formula; space group; functional; refractive index at 589 nm for light polarized along b; 589 nm index of refraction with vibration direction nearly normal to (001); RI at 589 nm (vibration direction 4° from a)
C15H10BrNO2; Cc, monoclinic; r2SCAN+rVV10 shifted to the HSE06 gap; 1.67; 1.85; 2.15